Compound & Case & Functional & Remark & Minimum pseudocubic lattice parameter [angstrom] & Median of the three pseudocubic lattice parameters [angstrom] & Longest pseudocubic axis [angstrom] \\
\hline
P42/nmc-phase Hf0.25Zr0.75O2 with 1.56% O-site vacancies left uncompensated & 0 GPa, Zr24Hf8O63 quasirandom supercell, single configuration & r2SCAN+rVV10 & not checked against measurements & 5.071 & 5.071 & 5.190 \\
monoclinic (P21/c) ZrO2 with Sr on 3.12% of the cation sites and compensating vacancies on 1.56% of the O sites & clamped to the polar phase's (001) plane at -1% biaxial strain, in its own lowest orientation, one quasi-random Zr31SrO63 cell & DFT (LDA) & not checked against measurements & 4.971 & 5.170 & 5.288 \\
ytterbium-doped Hf0.5Zr0.5O2, antipolar orthorhombic phase (Pbca), 6.25% of cation sites doped, 1.56% of oxygen sites vacant as compensation & 0 GPa, Hf15Zr15Yb2O63 quasirandom supercell, single configuration & DFT (LDA) & not checked against measurements & 4.980 & 5.040 & 5.201 \\
monoclinic (P21/c) HfO2 with Ce on 12.5% of the cation sites, with the dopants filling adjacent cation planes in turn, normal to the polar phase's a axis & stress-free, Hf28Ce4O64 cell & hybrid DFT (HSE06) & not checked against measurements & 5.183 & 5.209 & 5.351 \\
Pbcn-phase HfO2 with Si substituting 3.12% of the cations & 0 GPa, Hf31SiO64 quasirandom supercell, single configuration & DFT-PBEsol & not checked against measurements & 4.888 & 5.172 & 5.683 \\
lanthanum- and fluorine-doped tetragonal ZrO2 (space group P42/nmc) with La on 3.12% of the cation sites and F on 1.56% of the anion sites & 0 GPa, Zr31LaO63F quasirandom supercell, single configuration & DFT (LDA) & not checked against measurements & 5.052 & 5.053 & 5.130 \\
ZrO2 in the tetragonal P42/nmc phase & pinned to the (101) surface mesh of the polar phase at 0% biaxial strain, own lowest-energy film orientation & DFT (r2SCAN) & not checked against measurements & 5.072 & 5.100 & 5.235 \\
ZrO2:Sc,Cl (P21/c monoclinic) with 3.12% cation-site Sc and 1.56% anion-site Cl & 0 GPa, Zr31ScO63Cl quasirandom supercell, single configuration & r2SCAN+rVV10 & not checked against measurements & 5.130 & 5.259 & 5.259 \\